Relaxed structures from a DFT study of Si on In's site at the In core of the perfect 60° dislocation in InP (F-43m)

They can include metastable forms and reference structures, such as a clean host or a free molecule. Learned potentials proposed many of the starting structures, and made any amorphous part.

The defect in the dipole's cell (In287P288Si, charge +1), relaxed in r2SCAN:
576
Lattice="19.6787 -20.5315 -0.9592 23.5939 20.5315 0.4259 0 0 16.707" pbc="T T T"
P 25.764 -0.472 -0.33
P 23.945 -3.84 -0.063
In 19.055 -2.972 -0.069
In 26.356 -2.988 -0.059
P 16.714 -3.877 0.038
P 21.718 -7.249 0.122
P 29.092 -7.178 0.132
In 24.123 -6.401 0.089
P 31.593 -3.57 0.076
P 21.504 -17.531 0.211
In 23.966 -16.653 0.203
P 24.132 -14.084 0.222
In 26.58 -13.252 0.227
P 26.641 -10.662 0.189
In 21.78 -9.809 0.198
In 29.075 -9.799 0.214
In 16.909 -6.415 0.206
In 31.52 -6.234 0.188
P 11.415 -0.626 0.235
In 16.809 -16.67 0.275
P 16.946 -14.12 0.34
In 19.345 -13.232 0.263
P 19.38 -10.678 0.26
In 14.621 -9.843 0.399
P 14.552 -7.315 0.409
In 34.209 -2.94 0.378
P 12.239 -10.71 0.538
In 12.06 -3.079 0.454
In 9.826 -6.61 0.644
P 42.107 -0.46 0.585
In 37.535 0.433 0.628
P 35.07 -0.474 0.68
P 7.41 -7.326 0.769
P 9.8 -4.123 0.802
P 37.998 2.958 0.778
In 5.352 -2.929 0.932
In 35.848 7.309 0.897
In 33.416 4.098 0.968
P 33.418 6.59 1.005
P 6.029 -0.443 1.14
In 1.298 0.469 1.107
In 31.016 10.692 1.112
In 8.566 0.388 1.163
P 9.207 2.902 1.192
P 31.041 3.168 1.163
In 28.655 7.355 1.204
P 28.621 9.877 1.22
Si 31.456 0.971 1.269
In 11.792 3.607 1.276
P 11.77 6.255 1.253
P 26.307 6.434 1.312
In 14.185 7.206 1.318
P 14.207 9.824 1.253
P 21.484 9.815 1.343
In 16.642 10.669 1.322
In 23.88 10.697 1.313
P 16.722 13.256 1.321
P 23.949 13.252 1.347
In 26.343 14.155 1.301
P 16.856 2.956 1.441
In 26.446 3.895 1.354
P 19.113 6.391 1.381
In 21.515 7.254 1.373
In 19.169 14.09 1.364
P 19.392 16.657 1.43
P 26.539 16.703 1.395
In 21.852 17.547 1.438
P 14.922 -0.553 1.465
P 24.113 2.967 1.473
In 19.261 3.825 1.473
In 17.264 0.405 1.628
P 22.177 -0.457 1.725
P 29.579 -0.212 1.684
In 24.537 0.438 1.727
P 20.289 -3.844 2.039
In 22.671 -2.984 1.999
P 27.74 -3.718 2.061
In 15.502 -3.001 2.108
In 30.19 -2.799 2.096
P 25.403 -7.207 2.187
In 20.491 -6.396 2.203
In 27.828 -6.324 2.201
In 20.351 -16.651 2.306
P 20.523 -14.092 2.345
In 22.942 -13.218 2.311
P 30.275 -10.721 2.313
P 23.001 -10.649 2.287
In 25.424 -9.791 2.27
P 18.112 -7.273 2.294
P 32.73 -7.164 2.299
P 17.926 -17.567 2.353
In 15.791 -13.237 2.436
In 18.186 -9.82 2.352
In 35.2 -6.392 2.448
P 15.802 -10.699 2.474
In 13.363 -6.473 2.511
P 13.221 -3.954 2.52
P 35.375 -3.809 2.502
In 11.051 -9.9 2.645
In 37.893 -3.005 2.563
In 33.826 0.708 2.579
P 11.016 -7.396 2.714
P 38.545 -0.496 2.729
In 41.004 0.437 2.692
In 6.284 -6.435 2.876
In 8.771 -3.171 2.92
In 36.905 3.907 2.867
P 6.369 -3.902 3.002
P 34.495 3.131 3.004
P 36.993 6.434 2.964
In 32.253 7.389 3.127
P 2.43 -0.427 3.189
In 4.905 0.467 3.222
P 5.469 2.997 3.248
P 32.218 9.896 3.186
P 9.519 -0.729 3.283
In 7.983 3.799 3.275
In 29.887 4.034 3.303
P 8.099 6.386 3.279
P 29.873 6.544 3.271
In 10.565 7.186 3.328
In 13.002 10.74 3.326
In 27.443 10.733 3.318
In 13.557 0.26 3.429
P 13.136 2.842 3.387
P 15.451 6.37 3.423
In 25.108 7.287 3.408
P 17.861 9.811 3.417
P 25.067 9.835 3.395
In 20.28 10.666 3.433
P 20.361 13.232 3.45
P 27.48 13.268 3.377
In 22.778 14.113 3.443
P 27.613 3.036 3.473
In 15.553 3.782 3.499
In 22.896 3.848 3.549
P 22.733 6.4 3.465
In 17.872 7.233 3.462
P 23.002 16.671 3.517
In 25.426 17.589 3.496
P 20.519 2.97 3.579
P 18.547 -0.455 3.759
P 25.851 -0.439 3.811
In 20.918 0.427 3.774
In 28.177 0.564 3.758
P 23.956 -3.828 4.109
In 19.055 -2.971 4.106
In 26.366 -2.965 4.117
P 16.714 -3.876 4.214
P 21.722 -7.244 4.296
P 29.091 -7.178 4.306
In 24.128 -6.392 4.262
P 31.572 -3.56 4.257
P 21.507 -17.531 4.386
In 16.78 -16.677 4.44
In 23.968 -16.652 4.378
P 24.133 -14.084 4.398
In 26.58 -13.252 4.401
In 19.338 -13.235 4.436
P 19.38 -10.679 4.435
P 26.642 -10.662 4.364
In 21.78 -9.806 4.372
In 29.075 -9.798 4.386
In 16.91 -6.413 4.382
In 31.514 -6.224 4.358
P 11.416 -0.626 4.414
P 16.938 -14.125 4.512
In 14.625 -9.841 4.574
P 14.553 -7.313 4.585
In 12.061 -3.078 4.631
In 34.167 -2.864 4.568
P 12.245 -10.708 4.714
P 34.771 -0.331 4.734
In 37.323 0.451 4.749
In 9.827 -6.609 4.821
P 42.129 -0.47 4.763
P 7.411 -7.324 4.946
P 37.963 2.951 4.937
P 9.802 -4.123 4.979
In 5.351 -2.93 5.11
In 33.44 4.065 5.137
In 35.857 7.31 5.071
P 33.442 6.569 5.187
P 6.025 -0.443 5.318
In 8.563 0.388 5.34
In 1.31 0.469 5.283
P 31.095 3.179 5.332
In 31.017 10.695 5.291
P 9.206 2.902 5.369
P 11.77 6.256 5.428
In 28.658 7.363 5.37
P 14.206 9.825 5.43
P 28.621 9.883 5.393
In 11.791 3.607 5.452
P 26.311 6.433 5.494
In 14.185 7.207 5.494
P 21.486 9.815 5.522
In 16.642 10.67 5.498
In 23.883 10.696 5.492
P 16.724 13.256 5.496
P 23.949 13.252 5.526
In 19.171 14.09 5.541
In 26.345 14.15 5.482
P 14.925 -0.552 5.642
P 16.86 2.957 5.619
In 26.429 3.893 5.572
P 19.116 6.391 5.56
In 21.519 7.253 5.554
P 19.393 16.653 5.606
P 26.538 16.7 5.574
In 21.852 17.541 5.613
P 24.101 2.959 5.653
In 19.267 3.825 5.651
In 17.267 0.406 5.806
P 22.189 -0.457 5.886
P 29.322 -0.423 5.897
In 24.558 0.43 5.863
P 20.291 -3.843 6.213
P 27.683 -3.802 6.241
In 22.673 -2.984 6.172
In 15.503 -3 6.284
In 30.122 -2.904 6.289
In 31.383 0.871 6.333
In 25.411 -9.816 6.445
P 25.375 -7.24 6.363
In 20.493 -6.394 6.378
In 27.796 -6.382 6.381
P 17.913 -17.569 6.515
In 20.339 -16.656 6.474
P 20.514 -14.098 6.518
In 22.934 -13.228 6.485
P 22.988 -10.662 6.462
P 30.274 -10.72 6.487
In 18.192 -9.815 6.528
P 18.114 -7.269 6.469
P 32.727 -7.157 6.47
In 15.806 -13.226 6.613
In 35.196 -6.378 6.611
P 35.378 -3.791 6.649
P 15.809 -10.69 6.65
In 13.364 -6.472 6.687
P 13.223 -3.953 6.697
In 37.894 -2.988 6.731
In 11.053 -9.9 6.819
P 38.491 -0.467 6.813
In 40.964 0.438 6.826
P 11.017 -7.395 6.89
In 34.035 0.686 7.012
In 36.946 3.929 7.05
In 6.285 -6.437 7.054
In 8.772 -3.172 7.096
P 37.012 6.452 7.143
P 6.37 -3.904 7.178
P 34.556 3.163 7.197
In 32.26 7.384 7.291
P 2.427 -0.426 7.371
In 4.902 0.467 7.402
P 5.468 2.997 7.425
In 29.904 4.081 7.405
P 32.222 9.893 7.36
P 9.52 -0.729 7.46
In 7.982 3.799 7.452
P 8.098 6.386 7.454
P 29.865 6.58 7.451
In 10.565 7.188 7.503
In 13.001 10.745 7.501
In 27.45 10.719 7.504
In 13.557 0.259 7.605
P 13.136 2.842 7.562
P 27.646 3.012 7.649
P 15.45 6.37 7.599
P 22.74 6.395 7.645
In 17.871 7.234 7.638
In 25.116 7.287 7.591
P 17.86 9.812 7.593
P 25.069 9.834 7.575
In 20.279 10.668 7.61
P 20.36 13.234 7.629
P 27.483 13.258 7.557
In 22.777 14.115 7.622
In 15.553 3.782 7.674
In 22.899 3.84 7.736
P 22.999 16.672 7.697
In 25.422 17.589 7.672
P 20.522 2.967 7.76
P 18.56 -0.452 7.935
In 20.937 0.425 7.947
In 28.054 0.493 7.943
P 25.748 -0.479 8.008
P 23.934 -3.848 8.288
In 19.058 -2.97 8.282
In 26.343 -2.996 8.293
In 24.116 -6.409 8.44
P 16.716 -3.874 8.39
P 31.573 -3.573 8.438
P 26.638 -10.67 8.541
P 21.712 -7.253 8.474
P 29.088 -7.193 8.485
In 31.513 -6.234 8.538
P 21.495 -17.532 8.559
In 16.806 -16.673 8.619
In 23.959 -16.656 8.553
P 24.128 -14.089 8.573
In 26.577 -13.258 8.578
In 19.344 -13.235 8.614
P 19.378 -10.68 8.612
In 21.777 -9.813 8.55
In 29.074 -9.808 8.565
In 16.912 -6.411 8.558
P 11.416 -0.626 8.59
P 16.948 -14.121 8.69
In 34.196 -2.908 8.744
In 14.627 -9.838 8.75
P 14.555 -7.31 8.761
In 12.061 -3.079 8.807
P 12.247 -10.703 8.89
P 42.082 -0.452 8.923
In 9.827 -6.611 8.997
P 35.034 -0.44 9.014
In 37.481 0.439 8.951
P 7.412 -7.329 9.124
P 38.002 2.958 9.12
P 9.802 -4.124 9.156
In 35.861 7.316 9.244
In 5.352 -2.93 9.285
In 33.443 4.079 9.302
P 33.444 6.58 9.362
P 6.029 -0.444 9.493
In 8.565 0.388 9.516
In 1.28 0.47 9.453
P 9.206 2.902 9.544
P 31.081 3.213 9.474
In 31.018 10.689 9.466
In 11.791 3.607 9.628
P 11.769 6.256 9.604
In 28.67 7.34 9.573
P 14.205 9.827 9.603
P 28.626 9.866 9.584
In 26.458 3.881 9.737
P 19.115 6.389 9.734
P 26.317 6.423 9.676
In 14.184 7.208 9.669
In 21.517 7.252 9.727
P 21.485 9.814 9.696
In 16.639 10.678 9.672
In 23.881 10.696 9.668
P 16.716 13.268 9.667
P 23.95 13.252 9.701
In 19.164 14.1 9.715
In 26.345 14.151 9.655
P 26.539 16.7 9.748
P 14.927 -0.552 9.818
P 16.858 2.955 9.795
P 24.12 2.96 9.837
In 19.263 3.823 9.827
P 19.383 16.667 9.78
In 21.844 17.552 9.789
In 17.27 0.405 9.979
P 22.178 -0.459 10.081
P 29.309 -0.429 10.066
In 24.543 0.428 10.079
In 31.424 0.835 10.262
P 20.286 -3.846 10.392
P 27.675 -3.811 10.417
In 22.667 -2.988 10.352
P 25.371 -7.246 10.54
In 15.503 -3.001 10.461
In 30.11 -2.906 10.457
P 22.987 -10.665 10.64
In 25.409 -9.821 10.622
P 18.111 -7.27 10.647
In 20.49 -6.396 10.556
In 27.792 -6.389 10.555
P 17.922 -17.566 10.704
In 20.347 -16.655 10.658
P 20.517 -14.098 10.698
In 22.936 -13.23 10.664
P 30.273 -10.727 10.666
In 18.192 -9.815 10.705
P 32.725 -7.169 10.65
In 15.809 -13.225 10.788
P 15.808 -10.69 10.827
In 35.194 -6.394 10.799
In 13.364 -6.472 10.864
P 13.223 -3.953 10.874
P 35.37 -3.808 10.854
In 37.889 -3 10.919
In 11.052 -9.901 10.995
In 40.993 0.439 11.039
P 11.017 -7.396 11.067
P 38.525 -0.485 11.058
In 34.021 0.686 11.092
In 6.284 -6.435 11.228
In 36.95 3.933 11.214
In 8.772 -3.171 11.273
P 37.014 6.454 11.316
P 6.369 -3.902 11.355
P 34.562 3.154 11.356
P 2.422 -0.424 11.534
In 32.261 7.382 11.466
P 32.221 9.89 11.539
P 9.52 -0.729 11.636
In 4.899 0.466 11.572
P 5.465 2.996 11.599
In 7.98 3.797 11.627
In 29.938 4.002 11.616
P 8.097 6.382 11.631
P 13.135 2.842 11.739
P 29.888 6.519 11.651
In 10.563 7.182 11.68
P 25.067 9.834 11.75
In 13 10.736 11.678
In 27.444 10.73 11.675
P 27.481 13.266 11.733
In 13.558 0.259 11.781
P 27.654 3.006 11.84
P 15.449 6.37 11.774
P 22.734 6.398 11.82
In 17.87 7.234 11.811
In 25.11 7.286 11.761
P 17.858 9.812 11.764
In 20.278 10.669 11.782
P 20.359 13.236 11.798
In 22.776 14.117 11.794
In 25.425 17.591 11.846
P 20.519 2.968 11.935
In 15.551 3.782 11.85
In 22.896 3.844 11.906
P 23.001 16.674 11.865
P 18.549 -0.455 12.115
In 20.92 0.425 12.13
P 25.805 -0.462 12.203
In 28.131 0.505 12.152
P 23.938 -3.843 12.465
In 19.055 -2.972 12.461
In 26.347 -2.989 12.47
In 24.119 -6.406 12.617
P 16.714 -3.876 12.569
P 31.549 -3.592 12.613
P 21.505 -17.531 12.74
In 23.967 -16.655 12.732
P 26.637 -10.672 12.718
In 21.778 -9.812 12.728
In 29.072 -9.813 12.743
P 21.714 -7.251 12.651
P 29.082 -7.199 12.661
In 16.91 -6.413 12.736
In 31.507 -6.249 12.715
In 16.805 -16.67 12.801
P 24.131 -14.088 12.752
In 26.578 -13.259 12.756
In 19.344 -13.234 12.792
P 19.378 -10.679 12.79
P 11.417 -0.625 12.766
P 16.944 -14.119 12.869
In 14.626 -9.84 12.927
P 14.553 -7.312 12.939
In 34.145 -2.934 12.934
In 12.061 -3.078 12.984
P 12.246 -10.707 13.067
P 42.128 -0.467 13.108
In 37.437 0.458 13.145
In 9.828 -6.609 13.173
P 34.886 -0.414 13.186
P 7.411 -7.324 13.299
P 9.802 -4.123 13.333
P 37.984 2.968 13.302
In 35.863 7.312 13.418
In 5.35 -2.929 13.462
In 33.457 4.068 13.456
P 33.446 6.569 13.536
In 1.31 0.469 13.633
In 31.016 10.696 13.639
P 6.023 -0.442 13.668
In 8.561 0.387 13.692
P 9.204 2.901 13.722
P 31.155 3.078 13.702
In 28.658 7.355 13.723
In 11.79 3.606 13.805
P 11.768 6.254 13.783
P 26.311 6.428 13.847
In 14.183 7.205 13.847
P 14.205 9.823 13.782
P 28.622 9.877 13.751
In 16.642 10.664 13.849
In 23.879 10.699 13.841
P 16.725 13.249 13.844
In 26.342 14.155 13.832
In 26.443 3.886 13.909
P 19.113 6.392 13.91
In 21.514 7.255 13.903
P 21.483 9.817 13.872
P 23.946 13.255 13.876
In 19.17 14.087 13.892
P 26.537 16.704 13.925
P 14.923 -0.553 13.996
P 16.856 2.956 13.971
P 24.109 2.962 14.009
In 19.261 3.826 14.002
P 19.398 16.652 13.954
In 21.856 17.543 13.964
In 17.265 0.405 14.159
In 24.539 0.432 14.24
P 22.177 -0.46 14.254
P 29.403 -0.402 14.288
In 22.67 -2.987 14.53
P 20.288 -3.845 14.57
P 27.685 -3.799 14.593
In 15.502 -3.001 14.639
P 25.375 -7.239 14.718
In 20.492 -6.395 14.734
In 27.797 -6.381 14.731
In 30.124 -2.903 14.651
In 20.349 -16.654 14.834
In 22.937 -13.227 14.841
P 22.989 -10.662 14.818
P 30.273 -10.723 14.846
In 25.412 -9.815 14.799
P 18.113 -7.269 14.825
P 32.728 -7.167 14.828
P 17.923 -17.567 14.881
P 20.518 -14.097 14.875
In 18.192 -9.815 14.883
In 15.81 -13.222 14.969
P 15.807 -10.688 15.006
In 13.364 -6.472 15.041
In 35.202 -6.407 14.969
P 35.394 -3.825 15.003
P 13.222 -3.954 15.051
In 37.909 -3.004 15.086
In 31.366 0.921 15.081
In 11.053 -9.899 15.171
P 11.017 -7.395 15.244
P 38.547 -0.489 15.206
In 41.009 0.437 15.196
In 6.284 -6.435 15.406
In 8.771 -3.171 15.449
In 34.307 0.734 15.368
In 36.975 3.944 15.413
P 6.369 -3.902 15.531
P 37.01 6.463 15.5
P 34.55 3.215 15.557
In 32.258 7.395 15.628
P 2.429 -0.424 15.722
In 29.918 4.071 15.716
P 32.219 9.899 15.711
P 9.518 -0.729 15.812
In 4.904 0.467 15.755
P 5.468 2.997 15.779
In 7.982 3.799 15.806
P 8.098 6.385 15.811
P 29.874 6.567 15.806
P 13.134 2.842 15.916
In 10.564 7.185 15.859
In 25.107 7.292 15.934
P 17.859 9.81 15.946
P 25.065 9.838 15.924
In 13.001 10.737 15.857
In 27.444 10.729 15.85
P 27.48 13.265 15.908
In 13.555 0.259 15.958
P 27.658 3.01 15.993
In 15.551 3.781 16.028
P 15.449 6.369 15.952
P 22.733 6.399 15.994
In 17.87 7.233 15.99
In 20.278 10.667 15.962
P 20.36 13.233 15.98
In 22.776 14.115 15.974
P 23 16.673 16.049
In 25.424 17.592 16.025
P 20.516 2.969 16.111
In 22.891 3.845 16.082
P 18.55 -0.454 16.291
In 20.923 0.427 16.306
In 28.07 0.486 16.3
